Relaxed structures from a DFT study of Ta at the coincidence interface of Rh(111) with two sheets of graphene

They can include metastable forms and reference structures, such as a clean host or a free molecule. Learned potentials proposed many of the starting structures, and made any amorphous part.

A slab (C64Rh91), relaxed in r2SCAN+rVV10 with the first 45 atoms held:
155
Lattice="9.3746 2.3196 0 -6.6962 6.9589 0 0 0 32.23" pbc="T T F"
C -3.356 3.497 9.67
C 5.347 3.485 9.67
C 4 3.873 9.671
C 6.356 4.457 9.671
C 3.663 5.233 9.67
C 4.673 6.205 9.671
C 5.68 2.144 9.925
C 3.005 2.914 9.928
C 7.684 4.075 9.928
C -2.361 4.456 9.925
C 2.336 5.615 9.925
C 4.34 7.546 9.928
C 4.676 1.186 10.109
C 3.344 1.572 10.128
C 7.012 1.767 10.12
C -0.698 2.72 10.128
C 8.012 2.727 10.109
C 1.674 3.304 10.109
C -1.03 4.066 10.109
C 1.343 4.65 10.12
C -2.7 5.798 10.12
C -4.032 6.185 10.109
C 2.008 6.963 10.109
C 3.008 7.923 10.128
C 2.346 0.584 10.385
C 0.992 0.979 10.434
C 0.657 2.349 10.385
C 9.347 2.323 10.385
C -0.012 5.023 10.369
C -0.347 6.391 10.406
C -1.7 6.785 10.369
C 0.67 7.366 10.369
Rh 0.968 2.531 12.643
Rh 9.034 2.502 12.643
Rh -0.329 4.842 12.638
Rh -4.348 7.182 12.643
Rh -1.699 7.15 12.638
Rh 0.985 7.182 12.638
Rh -1.703 2.513 12.715
Rh 3.668 2.546 12.715
Rh 6.334 2.536 12.712
Rh -3.027 4.827 12.712
Rh 5.01 4.845 12.739
Rh 2.348 4.853 12.712
Rh 3.69 7.157 12.715
C 5.349 3.479 6.534
C 5.014 4.834 6.501
C 3.674 5.22 6.532
C 6.019 5.8 6.532
C 4.345 2.514 6.586
C 3.005 2.9 6.606
C -2.017 3.094 6.585
C 6.688 3.094 6.586
C 7.693 4.06 6.605
C 2.67 4.254 6.585
C -3.691 4.834 6.585
C 3.34 6.574 6.584
C 4.345 7.54 6.603
C 2.336 0.581 6.681
C 4.679 1.161 6.657
C -0.344 1.354 6.671
C 7.023 1.741 6.656
C 2.001 1.935 6.671
C 0.662 2.32 6.681
C 9.367 2.32 6.681
C 0.327 3.674 6.676
C -1.013 4.06 6.656
C 1.332 4.64 6.656
C -1.348 5.413 6.68
C -2.687 5.799 6.655
C 0.997 5.993 6.68
C -0.343 6.38 6.707
C -5.365 6.573 6.67
C 2.002 6.959 6.655
C -3.021 7.153 6.676
C -0.678 7.734 6.681
C 1.666 8.313 6.675
Rh 5.012 1.739 14.85
Rh -1.675 4.08 14.85
Rh 0.987 4.06 14.84
Rh -3.033 6.403 14.84
Rh -0.346 6.392 14.841
Rh 2.319 6.397 14.849
Rh 1.006 8.713 14.84
Rh -0.337 1.749 14.86
Rh 2.325 1.746 14.86
Rh 3.661 4.064 14.859
Rh 6.362 4.068 14.859
Rh -5.705 6.401 14.86
Rh 5.008 6.404 14.859
Rh 0.992 0.98 17.024
Rh 3.677 0.979 17.02
Rh -3.028 3.3 17.02
Rh -0.35 3.305 17.02
Rh 2.332 3.3 17.023
Rh 5.011 3.301 17.02
Rh 7.687 3.3 17.023
Rh -4.365 5.618 17.023
Rh -1.687 5.619 17.014
Rh 0.992 5.618 17.014
Rh 3.671 5.617 17.02
Rh -0.347 7.939 17.014
Rh 2.327 7.934 17.02
Rh -1.684 2.524 19.218
Rh 0.991 2.525 19.221
Rh 3.668 2.526 19.218
Rh 6.352 2.523 19.214
Rh 9.031 2.527 19.22
Rh -0.348 4.845 19.213
Rh 2.328 4.846 19.213
Rh 5.01 4.846 19.211
Rh -3.023 4.85 19.213
Rh -4.365 7.168 19.221
Rh -1.686 7.167 19.213
Rh 0.994 7.165 19.213
Rh 3.673 7.169 19.218
Rh -0.347 1.754 21.417
Rh 2.334 1.755 21.417
Rh 5.012 1.754 21.412
Rh -1.685 4.073 21.412
Rh 0.994 4.075 21.412
Rh 3.673 4.074 21.412
Rh 6.35 4.073 21.412
Rh -5.702 6.392 21.417
Rh -3.022 6.392 21.412
Rh -0.345 6.393 21.411
Rh 2.333 6.393 21.412
Rh 5.012 6.392 21.412
Rh 0.993 8.712 21.412
Rh 0.994 0.981 23.584
Rh 3.673 0.981 23.584
Rh -3.024 3.3 23.582
Rh -0.346 3.302 23.584
Rh 2.333 3.301 23.585
Rh 5.011 3.3 23.583
Rh 7.689 3.3 23.585
Rh -4.362 5.62 23.585
Rh -1.684 5.62 23.585
Rh 0.993 5.621 23.585
Rh 3.672 5.621 23.582
Rh -0.346 7.939 23.585
Rh 2.332 7.939 23.584
Rh -1.686 2.528 25.733
Rh 0.993 2.529 25.733
Rh 3.671 2.529 25.733
Rh 6.349 2.529 25.733
Rh 9.028 2.529 25.733
Rh -3.025 4.848 25.733
Rh -0.347 4.848 25.733
Rh 2.332 4.849 25.733
Rh 5.01 4.848 25.732
Rh -4.365 7.168 25.733
Rh -1.687 7.168 25.734
Rh 0.993 7.168 25.734
Rh 3.672 7.168 25.733

A slab (C64Rh91Ta), relaxed in r2SCAN+rVV10 with the first 45 atoms held:
156
Lattice="9.3746 2.3196 0 -6.6962 6.9589 0 0 0 32.23" pbc="T T F"
C -3.356 3.497 9.67
C 5.347 3.485 9.67
C 4 3.873 9.671
C 6.356 4.457 9.671
C 3.663 5.233 9.67
C 4.673 6.205 9.671
C 5.68 2.144 9.925
C 3.005 2.914 9.928
C 7.684 4.075 9.928
C -2.361 4.456 9.925
C 2.336 5.615 9.925
C 4.34 7.546 9.928
C 4.676 1.186 10.109
C 3.344 1.572 10.128
C 7.012 1.767 10.12
C -0.698 2.72 10.128
C 8.012 2.727 10.109
C 1.674 3.304 10.109
C -1.03 4.066 10.109
C 1.343 4.65 10.12
C -2.7 5.798 10.12
C -4.032 6.185 10.109
C 2.008 6.963 10.109
C 3.008 7.923 10.128
C 2.346 0.584 10.385
C 0.992 0.979 10.434
C 0.657 2.349 10.385
C 9.347 2.323 10.385
C -0.012 5.023 10.369
C -0.347 6.391 10.406
C -1.7 6.785 10.369
C 0.67 7.366 10.369
Rh 0.968 2.531 12.643
Rh 9.034 2.502 12.643
Rh -0.329 4.842 12.638
Rh -4.348 7.182 12.643
Rh -1.699 7.15 12.638
Rh 0.985 7.182 12.638
Rh -1.703 2.513 12.715
Rh 3.668 2.546 12.715
Rh 6.334 2.536 12.712
Rh -3.027 4.827 12.712
Rh 5.01 4.845 12.739
Rh 2.348 4.853 12.712
Rh 3.69 7.157 12.715
Ta 2.946 8.044 4.913
C -3.376 3.548 6.529
C 5.324 3.542 6.518
C 4.988 4.895 6.496
C 3.654 5.27 6.547
C -1.704 1.81 6.603
C 4.32 2.577 6.572
C 2.982 2.963 6.598
C -2.039 3.162 6.572
C 6.661 3.157 6.584
C -1.036 4.126 6.645
C 2.649 4.315 6.594
C -3.7 4.895 6.606
C 2.321 0.655 6.715
C 4.654 1.227 6.652
C -0.372 1.436 6.688
C 6.984 1.811 6.678
C 1.98 2.001 6.684
C 0.635 2.39 6.693
C 0.302 3.741 6.67
C 1.306 4.704 6.668
C -5.044 5.286 6.695
C -1.37 5.478 6.681
C -2.707 5.862 6.673
C 0.964 6.05 6.717
C -0.369 6.443 6.729
C 3.315 6.63 6.661
C -3.044 7.221 6.693
C -0.706 7.801 6.698
C -0.031 0.075 6.767
C -5.381 6.641 6.8
C 1.972 7.018 6.787
C 1.633 8.376 6.773
Rh 5.012 1.739 14.85
Rh -1.675 4.08 14.85
Rh 0.987 4.059 14.84
Rh -3.033 6.402 14.84
Rh -0.346 6.392 14.841
Rh 2.319 6.397 14.85
Rh 1.006 8.713 14.84
Rh -0.337 1.749 14.86
Rh 2.325 1.746 14.86
Rh 3.661 4.064 14.859
Rh 6.361 4.068 14.859
Rh -5.705 6.401 14.86
Rh 5.008 6.404 14.859
Rh 0.992 0.98 17.025
Rh 3.676 0.979 17.02
Rh -3.028 3.3 17.02
Rh -0.35 3.305 17.02
Rh 2.332 3.3 17.023
Rh 5.011 3.301 17.021
Rh 7.687 3.3 17.023
Rh -4.365 5.617 17.023
Rh -1.687 5.619 17.014
Rh 0.992 5.618 17.014
Rh 3.671 5.617 17.02
Rh -0.347 7.939 17.014
Rh 2.327 7.934 17.02
Rh -1.684 2.524 19.218
Rh 0.991 2.525 19.221
Rh 3.668 2.526 19.218
Rh 6.352 2.523 19.214
Rh 9.031 2.526 19.221
Rh -3.023 4.85 19.214
Rh -0.348 4.845 19.213
Rh 2.327 4.846 19.214
Rh 5.01 4.846 19.211
Rh -4.365 7.168 19.221
Rh -1.686 7.167 19.213
Rh 0.994 7.165 19.213
Rh 3.672 7.169 19.218
Rh -0.347 1.754 21.417
Rh 2.334 1.755 21.417
Rh 5.012 1.754 21.412
Rh -1.685 4.073 21.412
Rh 0.994 4.075 21.413
Rh 3.673 4.074 21.412
Rh 6.35 4.073 21.412
Rh -5.702 6.392 21.417
Rh -3.022 6.392 21.413
Rh -0.345 6.393 21.411
Rh 2.333 6.392 21.412
Rh 5.012 6.392 21.412
Rh 0.993 8.711 21.413
Rh 0.993 0.981 23.585
Rh 3.673 0.98 23.584
Rh -3.024 3.3 23.583
Rh -0.346 3.301 23.584
Rh 2.333 3.301 23.585
Rh 5.011 3.3 23.583
Rh 7.689 3.3 23.585
Rh -4.363 5.62 23.585
Rh -1.684 5.62 23.585
Rh 0.993 5.621 23.585
Rh 3.672 5.62 23.583
Rh -0.346 7.939 23.585
Rh 2.332 7.939 23.584
Rh -1.687 2.528 25.733
Rh 0.993 2.528 25.733
Rh 3.671 2.529 25.733
Rh 6.348 2.528 25.733
Rh 9.028 2.529 25.733
Rh -3.025 4.847 25.733
Rh -0.347 4.847 25.734
Rh 2.332 4.849 25.733
Rh 5.01 4.848 25.733
Rh -4.365 7.167 25.733
Rh -1.687 7.168 25.734
Rh 0.993 7.168 25.734
Rh 3.671 7.168 25.733

A slab (C64Rh91Ta), relaxed in r2SCAN+rVV10 with the first 45 atoms held:
156
Lattice="9.3746 2.3196 0 -6.6962 6.9589 0 0 0 32.23" pbc="T T F"
C -3.356 3.497 9.67
C 5.347 3.485 9.67
C 4 3.873 9.671
C 6.356 4.457 9.671
C 3.663 5.233 9.67
C 4.673 6.205 9.671
C 5.68 2.144 9.925
C 3.005 2.914 9.928
C 7.684 4.075 9.928
C -2.361 4.456 9.925
C 2.336 5.615 9.925
C 4.34 7.546 9.928
C 4.676 1.186 10.109
C 3.344 1.572 10.128
C 7.012 1.767 10.12
C -0.698 2.72 10.128
C 8.012 2.727 10.109
C 1.674 3.304 10.109
C -1.03 4.066 10.109
C 1.343 4.65 10.12
C -2.7 5.798 10.12
C -4.032 6.185 10.109
C 2.008 6.963 10.109
C 3.008 7.923 10.128
C 2.346 0.584 10.385
C 0.992 0.979 10.434
C 0.657 2.349 10.385
C 9.347 2.323 10.385
C -0.012 5.023 10.369
C -0.347 6.391 10.406
C -1.7 6.785 10.369
C 0.67 7.366 10.369
Rh 0.968 2.531 12.643
Rh 9.034 2.502 12.643
Rh -0.329 4.842 12.638
Rh -4.348 7.182 12.643
Rh -1.699 7.15 12.638
Rh 0.985 7.182 12.638
Rh -1.703 2.513 12.715
Rh 3.668 2.546 12.715
Rh 6.334 2.536 12.712
Rh -3.027 4.827 12.712
Rh 5.01 4.845 12.739
Rh 2.348 4.853 12.712
Rh 3.69 7.157 12.715
Ta 4.958 4.878 4.665
C 5.312 3.503 6.55
C 4.643 1.172 6.556
C -0.374 1.362 6.65
C 6.99 1.752 6.555
C 0.627 2.33 6.648
C 9.332 2.329 6.649
C 4.301 2.517 6.557
C 2.964 2.902 6.61
C -2.041 3.097 6.554
C 6.665 3.102 6.553
C 0.293 3.679 6.589
C -1.047 4.067 6.554
C 7.668 4.066 6.603
C 2.63 4.253 6.562
C 1.299 4.647 6.559
C -3.73 4.852 6.561
C 3.653 5.225 6.572
C -1.382 5.422 6.552
C -2.723 5.809 6.558
C 5.975 5.799 6.563
C 0.963 6.002 6.555
C -0.377 6.389 6.561
C 3.306 6.593 6.564
C 1.969 6.97 6.56
C -3.058 7.163 6.592
C 4.308 7.559 6.614
C -0.712 7.743 6.551
C 1.634 8.324 6.591
C 2.302 0.59 6.651
C 1.965 1.941 6.654
C -5.4 6.585 6.655
C 4.981 4.841 6.831
Rh 5.012 1.739 14.85
Rh -1.675 4.08 14.85
Rh 0.987 4.06 14.84
Rh -3.033 6.402 14.84
Rh -0.346 6.392 14.841
Rh 2.319 6.397 14.85
Rh 1.006 8.713 14.84
Rh -0.337 1.749 14.86
Rh 2.325 1.746 14.86
Rh 3.661 4.064 14.859
Rh 6.361 4.068 14.859
Rh -5.705 6.401 14.86
Rh 5.008 6.404 14.859
Rh 0.992 0.98 17.024
Rh 3.677 0.979 17.02
Rh -3.028 3.3 17.02
Rh -0.35 3.305 17.02
Rh 2.332 3.3 17.023
Rh 5.011 3.3 17.021
Rh 7.687 3.3 17.023
Rh -4.365 5.617 17.023
Rh -1.687 5.619 17.014
Rh 0.992 5.618 17.014
Rh 3.671 5.617 17.02
Rh -0.347 7.939 17.014
Rh 2.327 7.934 17.02
Rh -1.684 2.524 19.218
Rh 0.991 2.524 19.221
Rh 3.668 2.526 19.218
Rh 6.352 2.523 19.214
Rh 9.03 2.527 19.22
Rh -0.348 4.845 19.213
Rh 2.328 4.846 19.214
Rh 5.01 4.846 19.211
Rh -3.023 4.85 19.214
Rh -4.365 7.168 19.221
Rh -1.686 7.167 19.213
Rh 0.994 7.165 19.213
Rh 3.672 7.169 19.218
Rh -0.347 1.754 21.417
Rh 2.334 1.755 21.417
Rh 5.012 1.754 21.412
Rh -1.685 4.073 21.412
Rh 0.994 4.075 21.413
Rh 3.673 4.074 21.412
Rh 6.35 4.073 21.412
Rh -5.702 6.392 21.417
Rh -3.022 6.392 21.412
Rh -0.345 6.393 21.411
Rh 2.333 6.392 21.412
Rh 5.012 6.392 21.412
Rh 0.993 8.711 21.413
Rh 0.993 0.981 23.585
Rh 3.673 0.98 23.584
Rh -3.024 3.3 23.583
Rh -0.346 3.301 23.584
Rh 2.333 3.301 23.585
Rh 5.011 3.3 23.583
Rh 7.689 3.3 23.585
Rh -4.363 5.62 23.585
Rh -1.684 5.62 23.585
Rh 0.993 5.621 23.585
Rh 3.672 5.62 23.583
Rh -0.346 7.939 23.585
Rh 2.332 7.939 23.584
Rh -1.687 2.528 25.733
Rh 0.993 2.528 25.733
Rh 3.671 2.529 25.733
Rh 6.348 2.528 25.733
Rh 9.028 2.529 25.733
Rh -3.025 4.847 25.733
Rh -0.347 4.848 25.734
Rh 2.332 4.849 25.733
Rh 5.01 4.848 25.733
Rh -4.365 7.167 25.733
Rh -1.687 7.168 25.734
Rh 0.993 7.168 25.734
Rh 3.671 7.168 25.733

A slab (C64Rh91Ta, net moment 5.4 μB), relaxed in r2SCAN+rVV10 with the first 45 atoms held:
156
Lattice="9.3746 2.3196 0 -6.6962 6.9589 0 0 0 32.23" pbc="T T F"
C -3.356 3.497 9.67
C 5.347 3.485 9.67
C 4 3.873 9.671
C 6.356 4.457 9.671
C 3.663 5.233 9.67
C 4.673 6.205 9.671
C 5.68 2.144 9.925
C 3.005 2.914 9.928
C 7.684 4.075 9.928
C -2.361 4.456 9.925
C 2.336 5.615 9.925
C 4.34 7.546 9.928
C 4.676 1.186 10.109
C 3.344 1.572 10.128
C 7.012 1.767 10.12
C -0.698 2.72 10.128
C 8.012 2.727 10.109
C 1.674 3.304 10.109
C -1.03 4.066 10.109
C 1.343 4.65 10.12
C -2.7 5.798 10.12
C -4.032 6.185 10.109
C 2.008 6.963 10.109
C 3.008 7.923 10.128
C 2.346 0.584 10.385
C 0.992 0.979 10.434
C 0.657 2.349 10.385
C 9.347 2.323 10.385
C -0.012 5.023 10.369
C -0.347 6.391 10.406
C -1.7 6.785 10.369
C 0.67 7.366 10.369
Rh 0.968 2.531 12.643
Rh 9.034 2.502 12.643
Rh -0.329 4.842 12.638
Rh -4.348 7.182 12.643
Rh -1.699 7.15 12.638
Rh 0.985 7.182 12.638
Rh -1.703 2.513 12.715
Rh 3.668 2.546 12.715
Rh 6.334 2.536 12.712
Rh -3.027 4.827 12.712
Rh 5.01 4.845 12.739
Rh 2.348 4.853 12.712
Rh 3.69 7.157 12.715
Ta 0.702 7.406 4.818
C -3.295 3.56 6.539
C 5.408 3.562 6.536
C 5.075 4.913 6.498
C 3.737 5.299 6.536
C -1.623 1.823 6.625
C 4.401 2.593 6.587
C 3.064 2.978 6.6
C -1.958 3.174 6.598
C 6.745 3.187 6.606
C 2.731 4.329 6.589
C -3.63 4.912 6.598
C -4.967 5.299 6.624
C 3.414 6.648 6.605
C 0.062 0.091 6.715
C 2.395 0.661 6.692
C 4.724 1.245 6.675
C -0.282 1.436 6.695
C 7.08 1.832 6.713
C 2.061 2.013 6.674
C 0.722 2.399 6.693
C 0.387 3.749 6.696
C -0.955 4.136 6.68
C 1.396 4.704 6.677
C -1.298 5.482 6.715
C -2.63 5.876 6.679
C 1.059 6.061 6.739
C -5.302 6.653 6.694
C 2.073 7.036 6.712
C -2.965 7.233 6.694
C -0.629 7.816 6.736
C 1.734 8.4 6.741
C -0.291 6.451 6.774
Rh 5.012 1.739 14.85
Rh -1.675 4.08 14.85
Rh 0.987 4.06 14.841
Rh -3.033 6.402 14.841
Rh -0.346 6.392 14.841
Rh 2.319 6.397 14.85
Rh 1.006 8.713 14.84
Rh -0.337 1.749 14.86
Rh 2.325 1.746 14.86
Rh 3.661 4.064 14.859
Rh 6.361 4.068 14.859
Rh -5.705 6.401 14.86
Rh 5.008 6.404 14.859
Rh 0.992 0.98 17.025
Rh 3.677 0.979 17.021
Rh -3.028 3.3 17.02
Rh -0.35 3.305 17.021
Rh 2.332 3.3 17.024
Rh 5.011 3.301 17.021
Rh 7.687 3.3 17.024
Rh -4.365 5.617 17.023
Rh -1.687 5.619 17.014
Rh 0.992 5.618 17.014
Rh 3.671 5.617 17.02
Rh -0.347 7.939 17.014
Rh 2.327 7.934 17.02
Rh -1.684 2.524 19.218
Rh 0.991 2.525 19.221
Rh 3.668 2.526 19.219
Rh 6.352 2.523 19.214
Rh 9.031 2.527 19.221
Rh -0.348 4.845 19.213
Rh 2.328 4.846 19.214
Rh 5.01 4.846 19.211
Rh -3.023 4.85 19.214
Rh -4.365 7.168 19.221
Rh -1.686 7.167 19.213
Rh 0.994 7.165 19.213
Rh 3.672 7.169 19.219
Rh -0.347 1.754 21.417
Rh 2.334 1.755 21.417
Rh 5.012 1.754 21.412
Rh -1.685 4.073 21.412
Rh 0.994 4.075 21.413
Rh 3.673 4.074 21.412
Rh 6.35 4.073 21.412
Rh -5.702 6.392 21.417
Rh -3.022 6.392 21.413
Rh -0.346 6.393 21.411
Rh 2.333 6.393 21.413
Rh 5.012 6.392 21.412
Rh 0.993 8.712 21.413
Rh 0.994 0.981 23.585
Rh 3.673 0.98 23.585
Rh -3.024 3.3 23.583
Rh -0.346 3.302 23.585
Rh 2.333 3.301 23.585
Rh 5.011 3.3 23.583
Rh 7.689 3.3 23.585
Rh -4.363 5.62 23.585
Rh -1.684 5.62 23.586
Rh 0.993 5.621 23.586
Rh 3.672 5.62 23.583
Rh -0.346 7.939 23.586
Rh 2.332 7.939 23.585
Rh -1.686 2.528 25.734
Rh 0.993 2.529 25.734
Rh 3.671 2.529 25.734
Rh 6.349 2.529 25.734
Rh 9.028 2.529 25.734
Rh -3.025 4.847 25.734
Rh -0.347 4.848 25.735
Rh 2.332 4.849 25.734
Rh 5.01 4.848 25.733
Rh -4.365 7.167 25.734
Rh -1.687 7.168 25.735
Rh 0.993 7.168 25.735
Rh 3.672 7.168 25.734
